Computed values

Task: estimate the r2SCAN ΔSCF result for O on N's site next to O on N's site in wurtzite AlN (P63mc) (charge -2, atom: O with 3 Al at 1.74 to 1.87 Å, part of the defect) (remark: such values missed their lab check).
Answer: O 1s core-level shift with respect to O_N in the +1 charge state -3.29 eV, initial-state contribution to the O 1s core-level shift relative to substitutional O on the N site in charge state +1 -3.61 eV and final-state screening term in ΔE_B(O 1s) relative to O_N(q = +1) 0.32 eV

Task: estimate the HSE06 (partly with r2SCAN force constants) + T-matrix and Boltzmann transport result for Cu replacing Mg in magnesia (1E20 defects/cc, defect charge -1, free-carrier scattering off) (remark: the same calculation in r2SCAN missed its lab check on dopants that give free carriers).
Answer: phonon thermal conductivity at 300 K with the defect's mass mismatch but unchanged force constants 47.0 W/m·K

Task: estimate the r2SCAN ΔSCF result for the O interstitial in zinc-blende SiGe (an ordered alloy, charge 0, atom: Si with 1 O at 1.61 Å and 3 Ge at 2.37 to 2.38 Å, 1.6 Å from the defect) (remark: such values missed their lab check; one k-point can split like atoms by about 0.3 eV; the frozen core may make Si's shifts 10 to 20% too large).
Answer: Si 2p BE shift vs. pristine crystal 0.36 eV, initial-state term of ΔE_B(Si 2p) (defective minus perfect crystal) 0.02 eV and final-state contribution to the Si 2p core-level shift relative to the perfect crystal 0.34 eV

Task: estimate the r2SCAN result for Os replacing Si in alpha-quartz silicon dioxide (No. 154) (total magnetization (μB): 3 for q = -1, 2 for q = -2, metastable minimum for q = -2) (remark: such energies were too low in their lab check).
Answer: E_abs for electron photoemission to the conduction band from q = -2 (vertical) 1.47 eV and vertical emission energy for radiative hole capture at charge state -2 5.14 eV

Task: estimate the r2SCAN result for an interstitial O2 molecule in amorphous InGaZnO4 (cooled at 3 K/ps) (charge -2, as a peroxide ion, with O bonded to Zn at 2.04 Å, Zn at 2.20 Å, Zn at 2.30 Å, and O bonded to Ga at 2.09 Å, In at 2.21 Å) (remark: a learned potential made the glass).
Answer: bond distance R_O–O 1.490 Å, harmonic wavenumber of the highest localised defect vibration (host immobilised) 854 cm⁻¹ and mean q_Bader of that O -0.71 e

Q: What does r2SCAN give for interstitial hydrogen in amorphous gallium zinc oxide (Ga:Zn = 1:2) (q = +1, hydroxyl with O–Ga = 1.88 Å and O–Zn = 1.98 Å, next O at 1.5 Å from H) (remark: a learned potential made the glass; this method's wavenumbers just missed their lab check)?
A: The O-H stretching frequency in the harmonic approximation is 2368 cm⁻¹, the O-H bond length is 1.037 Å and the Bader charge on H is 0.63 e.

Q: What does r2SCAN+rVV10//rev-vdW-DF2 give for Ti(C6H6)* on Al-terminated Al3Ti(110) (remark: the same calculation in rev-vdW-DF2 missed its lab check)?
A: The formation energy E_f with respect to solid titanium and gaseous CH4 and H2 is 5.46 eV.

Task: estimate the B3LYP-D4/C-PCM with no outer waters result for [VOF4(OH)]²⁻(aq) (S = 0 state in an octahedral environment).
Answer: maximum harmonic vibrational wavenumber 3728 cm⁻¹

Task: estimate the LAK on r2SCAN geometries result for an O atom (bonded to 1 In and 2 Ga; 2.88 Å from the defect) at interstitial H (charge -1; as H on metal; nearest metals In at 1.8 Å, Ga at 2.1 Å, Ga at 3.1 Å, Ga at 3.4 Å and Ga at 3.7 Å) in amorphous oxide of In and Ga in the atomic ratio 1:2 (remark: such values missed their lab check; a learned potential made the glass; usually not the lowest form at this charge).
Answer: ¹⁷O NMR quadrupolar coupling parameter C_Q 5.14 MHz

Task: estimate the ωB97X-D3(BJ) result for gaseous WOCl4(OH2)⁻ (doublet, anion of: aquatetrachlorooxotungsten).
Answer: net atomic charge of tungsten in the Hirshfeld scheme 0.46 e, Hirshfeld atomic charge of the terminal O on the W centre -0.31 e, minimum Hirshfeld charge on a single Cl atom -0.31 e, most positive Hirshfeld charge on a single Cl atom -0.30 e, Hirshfeld charge on the aqua ligand 0.08 e and integrated spin density on the W atom (Hirshfeld partitioning) 0.82

Q: What does PBEsol give for HfO2 (polar orthorhombic, Pca2_1) co-doped with Y on 6.25% and Ti on 3.12% of cation sites, with charge-compensating vacancies on 1.56% of the O sublattice (relaxed lattice parameters and positions (zero stress), one Hf29Y2TiO63 SQS, no configurational averaging)?
A: The mean static k value at fixed strain is 23.4, the ε_aa(0) at fixed strain, a being the long axis is 20.3, the clamped static relative permittivity along b is 24.8 and the clamped static relative permittivity along the polar axis c is 25.2.

Task: estimate the r2SCAN+rVV10//rev-vdW-DF2 result for the reaction Al(CH3)Br2* → AlBr2* + CH3* on Al/Sc-terminated Al3Sc(111) (remark: this method puts whole depositions too far uphill).
Answer: reaction energy with each species adsorbed separately 0.28 eV